compound	symmetry	method	remark	mixing energy relative to Co3ZnF8 and Mn3ZnF8 in the P2/m structure [meV atom⁻¹]
Mn2CoZnF8	P2/m	PBE+U	doubtful: it includes the strain energy of another functional's geometry	1.953